Computed values

Formula & System & Theory & Remark & Result \\
\hline
aminated m-HfO$_{2}$(001) with 3.8 bridging NH$_{2}$/nm² and 3.8 bridging OH/nm² & MoF6 adsorbed, lateral cell area: 1.06 nm² & optB88-vdW//r2SCAN+rVV10 & not checked against measurements; includes a surface proton's move; the slab has a lower form & molecular adsorption energy (negative if bound) -1.16 eV \\
bare TiN(100) & reaction RuCpEt(CO)2 → Ru(C5H5)Et(CO)* + CO* (RuCpEt(CO)2 = dicarbonyl(cyclopentadienyl)(ethyl)ruthenium), 1.16 nm² cell & r2SCAN+rVV10 & - & d$_{TS}$(Ru–C) of the bond cleaved in the reaction 2.79 Å; lower bound on ν$_{imag}$ of the transition state 84 cm⁻¹ \\
a-Si$_{3}$N$_{4}$ with 4.3 NH$_{2}$/nm² and 4.3 NH/nm² & reaction N-H* + Ru(tmm)(CO)3 → N-Ru(CO)3(tmm·H)* (Ru(tmm)(CO)3 = tricarbonyl(trimethylenemethane)ruthenium) at a full inhibitor layer of octylphosphonic acid (bound by OctPO3H2 + NH2* → PC8H18O3* + NH3; 4.3 per nm²), 1.16 nm² supercell, gas pressure 10 Pa & transition-state theory on r2SCAN+rVV10 & not checked against measurements; a structure isn't fully relaxed; energies may be too low, as the slab itself rearranged; from a constrained structure, not a true saddle; its edge-sharing tetrahedra may be unusually reactive; one patch of a glass that a learned potential made; other bonds change too; the slab has a lower form; with estimated vibrations & lg(A/s⁻¹) for the forward reaction of the adsorbed reactant, T = 250 °C 13.2 \\
amorphous SiO2 with 4.1 OH per nm² & reaction O-H* + Ru(acac)3 → O-Ru(acac)2* + Hacac (Ru(acac)3 = tris(acetylacetonato)ruthenium) at a full inhibitor layer of (dimethylamino)trimethylsilane (bound by SiMe3(NMe2) + H* → SiC3H9* + C2H7N; 2.8 per nm²), less one molecule per cell,, 1.45 nm² cell, gas at 10 Pa & transition-state theory on HSE06-D3(BJ)//r2SCAN+rVV10 & not checked against measurements; crowded by its periodic images; from a constrained structure, not a true saddle; one patch of a glass that a learned potential made; the slab has a lower form; the top may be a constrained point on the way into the layer; with estimated vibrations & base-10 logarithm of the per-site net rate in s⁻¹ at 150 °C, assuming no competing reactions -17.5; base-10 logarithm of the per-site net rate in s⁻¹ at 250 °C, assuming no competing reactions -15.0; base-10 logarithm of the per-site net rate in s⁻¹ at 350 °C, assuming no competing reactions -13.3 \\
amorphous WO3 with 4.1 OH per nm² (a model of tungsten's native oxide) & reaction O-[C5H13O2Si]* + MoO2Cl2 → O-MoOCl2(O[C5H13O2Si])* at a full inhibitor layer of trimethoxy(propyl)silane (bound by Si(nPr)(OMe)3 + H* → SiC5H13O2* + CH4O; 2.0 per nm²), less one molecule per cell,, 1.46 nm² cell & HSE06-D3(BJ)//r2SCAN+rVV10 & not checked against measurements; one patch of a glass that a learned potential made & ΔE$_{rxn}$ (separated reactants → adsorbed products) -0.11 eV \\
clean NiAl(110) surface & bis(ethylcyclopentadienyl)ruthenium adsorbed on a full inhibitor layer of butanethiol (bound by BuSH → C4H9S* + ½ H2; 6.5 per nm²), less one molecule per cell,, lateral cell area: 0.92 nm² & transition-state theory on r2SCAN+rVV10 & not checked against measurements; the reference layer relaxed to a lower form; with estimated vibrations & Arrhenius desorption activation energy of the intact molecule at 250 °C 0.65 eV; log10 of the pre-exponential factor for molecular desorption in s⁻¹ at 250 °C 18.2; log10(k$_{des}$/s⁻¹) for molecular desorption at 150 °C 10.5; log10(k$_{des}$/s⁻¹) for molecular desorption at 250 °C 12.0; log10(k$_{des}$/s⁻¹) for molecular desorption at 350 °C 13.0 \\
amorphous Al2O3 with 7.2 OH per nm² & reaction O-H* + MoO2(acac)2 → O-MoO2(acac)* + Hacac (MoO2(acac)2 = bis(acetylacetonato)dioxomolybdenum) at a full inhibitor layer of acetic acid (bound by AcOH + OH* → C2H3O2* + H2O; 5.4 per nm²), 1.11 nm² cell, gas at 10 Pa & transition-state theory on optB88-vdW//r2SCAN+rVV10 & not checked against measurements; one patch of a glass that a learned potential made; the inhibitors move aside, over an unknown barrier; the reference layer relaxed to a lower form; the slab has a lower form; with estimated vibrations & log10 of the rate constant of the reverse reaction in s⁻¹ at 250 °C 3.3; log10 of the fraction of impinging molecules that react at 250 °C -23.1 \\
bare Mo(110) versus hydroxylated rutile SnO2(110), with 4.7 terminal OH and 4.7 bridging OH per nm² & initial uptake of MoF6 with no inhibitor, under 10 Pa of precursor & transition-state theory on rev-vdW-DF2//r2SCAN+rVV10 (no better than guessing on published processes) & this method missed its lab check on sticking probabilities; first steps on ideal surfaces, not a film's selectivity; this approach missed its lab check on selectivity; uptake on Mo(110) may be too high & base-10 logarithm of the uptake rate on Mo(110) relative to SnO$_{2}$ at 250 °C 3.8; base-10 logarithm of the uptake rate on Mo(110) relative to SnO$_{2}$ at 400 °C 4.0; base-10 logarithm of the uptake rate on Mo(110) relative to SnO$_{2}$ at 550 °C 4.1 \\
amorphous MoO$_{3}$ with 4.1 OH/nm² (model of the native oxide on Mo) & reaction [C2H5O]* + HfCl4 → Cl* + [C2H5O]HfCl3 at a full inhibitor layer of ethanol (bound by EtOH + OH* → C2H5O* + H2O; 3.4 per nm²), less one molecule per cell,, 1.46 nm² supercell, gas pressure 10 Pa & transition-state theory on HSE06-D3(BJ)//r2SCAN+rVV10 & not checked against measurements; in the adsorbed product the ligand only bridges to the surface; no saddle was found; one patch of a glass that a learned potential made; other bonds change too; the product can fall back, so it assumes a further step that takes 1 s; the products lie above the transition state; with estimated vibrations & base-10 logarithm of the per-site net rate in s⁻¹ at 150 °C, assuming no competing reactions 1.9; base-10 logarithm of the per-site net rate in s⁻¹ at 250 °C, assuming no competing reactions 4.0; base-10 logarithm of the per-site net rate in s⁻¹ at 350 °C, assuming no competing reactions 4.0 \\
bare Mo(110) slab & reaction Mo(cht)(CO)3 → Mo(cht)(CO)2* + CO* (Mo(cht)(CO)3 = tricarbonyl(cycloheptatriene)molybdenum) at a full inhibitor layer of acetic acid (bound by AcOH → C2H3O* + O* + ½ H2; 3.9 per nm²), 1.54 nm² supercell, gas pressure 10 Pa & transition-state theory on optB88-vdW//r2SCAN+rVV10 & not checked against measurements; a spectator ligand has slipped on or left its metal; a structure isn't fully relaxed; from a constrained structure, not a true saddle; the product can fall back, so it assumes a further step that takes 1 s; the top may be a constrained point on the way into the layer; with estimated vibrations & base-10 logarithm of the per-site net rate in s⁻¹ at 150 °C, assuming no competing reactions -8.5; base-10 logarithm of the per-site net rate in s⁻¹ at 250 °C, assuming no competing reactions -10.0; base-10 logarithm of the per-site net rate in s⁻¹ at 350 °C, assuming no competing reactions -11.1 \\
bare W(110) slab & reaction HfCp(NMe2)3 → C11H22HfN3* + H* (by C-H scission; HfCp(NMe2)3 = (cyclopentadienyl)tris(dimethylamido)hafnium) at a full inhibitor layer of 1-octanethiol (bound by OctSH → C8H17S* + ½ H2; 6.1 per nm²), 1.48 nm² supercell, gas pressure 10 Pa & transition-state theory on r2SCAN+rVV10 & not checked against measurements; from a constrained structure, not a true saddle; the final products' energy is unknown; the inhibitors move aside, over an unknown barrier; with estimated vibrations & base-10 logarithm of the per-site net rate in s⁻¹ at 150 °C, assuming no competing reactions -155.8; base-10 logarithm of the per-site net rate in s⁻¹ at 250 °C, assuming no competing reactions -127.4; base-10 logarithm of the per-site net rate in s⁻¹ at 350 °C, assuming no competing reactions -108.1 \\
bare Ru(0001) slab & reaction [C2H3O2]* + HfCp2Me2 → Me* + [C2H3O2]Hf(C5H5)2Me* (HfCp2Me2 = bis(cyclopentadienyl)dimethylhafnium) at a full inhibitor layer of acetic acid (bound by AcOH → C2H3O2* + ½ H2; 7.6 per nm²), less one molecule per cell,, 1.57 nm² supercell, gas pressure 10 Pa & transition-state theory on rev-vdW-DF2//r2SCAN+rVV10 & not checked against measurements; an unconfirmed saddle; with estimated vibrations & Arrhenius E$_{a}$ of the reaction from the adsorbed state at 250 °C 1.94 eV; lg(k/s⁻¹) for the reaction starting from the adsorbed state, 250 °C -8.1; log10 of the fraction of impinging molecules that react at 250 °C -23.0 \\